## Nb3V (Cmcm, #63)
DFT-PBEsol results
a-axis lattice constant: 8.929 Å
b lattice parameter: 9.166 Å
lattice parameter c: 3.210 Å
density: 8.336 g/cc
avg. NN distance rNN: 2.726 Å

## MgZn5Se4Te2 (P31m, #157)
DFT-r2SCAN results
lowest ω_opt(Γ) (< 0 if imaginary): 50.56 cm-1
mean phonon thermal conductivity κph at a temperature of 300 K: 9.688 W/m·K
basal-plane (⊥ c) lattice thermal conductivity at T = 300 K: 9.804 W/m·K
c-axis lattice thermal conductivity at 300 K: 9.455 W/m·K
average lattice thermal conductivity of the isotopically pure crystal at 300 K: 10.05 W/m·K

## A15 Mo3Ir
DFT-r2SCAN results
formation energy from the elements: -0.1 eV per atom

## Ti4Si3GeS4 (I-42m, #121)
DFT (LDA) results
DOS near EF (about ±0.4 eV): 0.264 states/eV per atom

## CaRuO4 (I41/a)
DFT-HSE06 results
magnetic moment: 0.0 Bohr magnetons per atom

## LiNaAlGaS4 (I-4)
optB86b-vdW results
theoretical VBM–CBM gap: 3.2 eV

## ordered Ga0.75Al0.25Sb (Pm, #6)
PET-OMat-S (machine-learned potential) results
atomic volume: 30 Å³ per atom

## Ta4Co7Rh (P-1)
DFT-PBEsol results
average distance d_avg from Co to the 12 nearest atoms: 2.619 Å